Computed values

* NbGa (Cmmm): r2SCAN+rVV10 electronic DOS in a window of about ±0.2 eV centered on the Fermi energy 0.403 states/eV per atom, mean Fermi speed 5.798 10⁵ m/s
* hexagonal Hf2ZnN (P63/mmc): r2SCAN electronic DOS in a window of about ±0.2 eV centered on the Fermi energy 0.362 states/eV per atom
* SnPbGe2Te6 (P312), +1% biaxial strain in the (0001) plane, other dimensions held: r2SCAN+SOC electronic DOS in a window of about ±0.2 eV centered on the Fermi energy 0.291 states/eV per atom
* cubic LaZnCu4 (F-43m), on the lattice of LaAuCu4: LDA electronic DOS in a window of about ±0.2 eV centered on the Fermi energy 0.487 states/eV per atom
* trigonal BaCaZn2Ge2 (P-3m1): HSEsol electronic DOS in a window of about ±0.2 eV centered on the Fermi energy 0.114 states/eV per atom
* tetragonal Pt2Si, -2.4% biaxial strain in the (100) plane: PBEsol electronic DOS in a window of about ±0.2 eV centered on the Fermi energy 0.294 states/eV per atom, mean Fermi speed 8.766 10⁵ m/s, strain energy per atom 14.13 meV per atom, mean in-plane stress (negative in compression) -6.173 GPa
* tetragonal KSe8 (I-4m2): PBEsol electronic DOS in a window of about ±0.2 eV centered on the Fermi energy 0.356 states/eV per atom
* TaMo8 (I4/mmm), +1.5% shear strain between [001] and [100]: HSE06 electronic DOS in a window of about ±0.2 eV centered on the Fermi energy 0.392 states/eV per atom, strain energy per atom 1.016 meV per atom, σ_shear 1.498 GPa
* tetragonal HfAl2Mn3 (P4/mmm), +5.4% shear strain between [100] and [001]: LDA electronic DOS in a window of about ±0.2 eV centered on the Fermi energy 1.272 states/eV per atom, spin polarisation of the electronic states near the Fermi level -49.50 %, maximum atom-resolved spin moment 2.125 μ_B
* tetragonal HfZrSi2As2 (P4mm), on the lattice of HfZrGe2As2: LAK (remark: doubtful) electronic DOS in a window of about ±0.2 eV centered on the Fermi energy 0.334 states/eV per atom
* rhombohedral Ti3Nb3Ir2 (R32): HSE06 electronic DOS in a window of about ±0.2 eV centered on the Fermi energy 0.526 states/eV per atom
* LuPd2Ga2 (I4/mmm): r2SCAN electronic DOS in a window of about ±0.2 eV centered on the Fermi energy 0.547 states/eV per atom, free-carrier plasma energy averaged over all directions 5.100 eV, ħω_p,ab 4.798 eV, unscreened plasma frequency along c 5.655 eV, ⟨ρλ⟩ (orientational average) 12.12 10⁻¹⁶ Ω m², ρ_0λ within the basal plane 11.85 10⁻¹⁶ Ω m²
* tetragonal YRh2NiB (P4/mmm), +1% uniaxial strain along [100]: LDA electronic DOS in a window of about ±0.2 eV centered on the Fermi energy 0.068 states/eV per atom
* cubic HfPd2Sn (Fm-3m), on the lattice of LiPd2Sn: PBEsol electronic DOS in a window of about ±0.2 eV centered on the Fermi energy 0.370 states/eV per atom, mean Fermi speed 5.322 10⁵ m/s
* cubic CrSn4 (Im-3m): HSE06 electronic DOS in a window of about ±0.2 eV centered on the Fermi energy 0.400 states/eV per atom, spin polarisation of the electronic states near the Fermi level 39.76 %, VRH shear modulus G 27.25 GPa, Young's modulus E in the Hill approximation 69.27 GPa, elastic tensor component C11 87.80 GPa, elastic tensor component C12 31.68 GPa
* tetragonal Ta2PdSb3 (P-4m2), on the lattice of Zr2PdSb3: r2SCAN electronic DOS in a window of about ±0.2 eV centered on the Fermi energy 0.725 states/eV per atom